compound, space group, system, theory, remark, E_f [eV/atom], experiment
Mo₄Se₃Te₅, Pm, -, r2SCAN meta-GGA, doubtful: it includes the strain energy of another functional's geometry, -0.44, -
FrNa₂Cu₃P₂, R3̄m, -, DFT (PBEsol), -, -0.28, -
MoW₃Cr₂Pd₂N₂, Fmmm, -, DFT (PBEsol), -, -0.17, -
Ge₂ZrF₈, C2/m, -, HSE06 hybrid DFT, doubtful: it includes the strain energy of another functional's geometry, -2.90, -
InAlTeS₂, Cm, -, MACE-MPA-0+D3(BJ) (machine-learned potential), -, -0.66, -
Fe₆AlGaSi₄, P6/mmm, -, optPBE-vdW, doubtful: it includes the strain energy of another functional's geometry, -0.26, -
In₃AlPSb₃, R3m, -, WC, -, -0.09, -
CuMnBiSe₃, P2₁/m, -, HSE06 hybrid DFT, not the ground state; doubtful: it includes the strain energy of another functional's geometry, -0.51, -
InGa7Sb8, Fmm2, -, PET-OMat-S (machine-learned potential), -, -0.13, -
LaBiPbSnO6, R3, -, HSE06 hybrid DFT, doubtful: it includes the strain energy of another functional's geometry, -1.84, -
Na2AgTl3S6, C2/m, -, PBEsol+D3(BJ), doubtful: it includes the strain energy of another functional's geometry, -0.51, -
VRu₂Zn, Fm3̄m, -, DFT (PBEsol), -, -0.20, -
Ni₅Cu₇, P3m1, -, HSE06 hybrid DFT, doubtful: it includes the strain energy of another functional's geometry, 0.02, -
MnRuBi₂P₂, Pm, -, MACE-MPA-0 (machine-learned potential), -, -0.13, -
HfZrPd2Ge2, Pmn21, -, GAM, -, -0.78, -
Ru₂PtAl₃, P4/mmm, -, SCAN+rVV10, doubtful: it includes the strain energy of another functional's geometry, -1.05, -
PdP₂S₆, C2, "ultrathin sheet, 1 monolayer", DFT-LDA, doubtful: it includes the strain energy of another functional's geometry, -0.30, -
Y₆Rh₅Ga, Immm, -, vdW-DF-C09, doubtful: it includes the strain energy of another functional's geometry, -0.80, -
Ta₈Zn, I4/mmm, -, PET-OMat-S (machine-learned potential), -, 0.03, -
Mg₂HgZnS₄, I4̄2m, -, SOGGA, -, -0.90, -
Ba3NiRu2Ir3Sb4As2, C2, -, PET-OMat-S (machine-learned potential), -, -0.51, -
LaY₃Lu₄O₁₂, Pm, -, DFT (PBEsol), -, -3.58, -
pyrite-type lead dioxide, Pa3̄, -, MS2, doubtful: it includes the strain energy of another functional's geometry, -0.92, "PbO2 (plattnerite, P42/mnm): formation enthalpy -277.4 kJ/mol, or -0.9584 eV/atom (298.15 K)"
Cd₃Hg₂S₅, Imm2, -, DFT (PBEsol), -, -0.44, -